DFT results

[LAK] SnInLaCa in F-43m: electronic density of states near the Fermi level (within about 0.2 eV) = 0.529 states/eV per atom, average electron speed at the Fermi level = 6.901 10⁵ m/s
[r2SCAN] Ag2B2SSe3 in C2: formation energy per atom = -0.18 eV/atom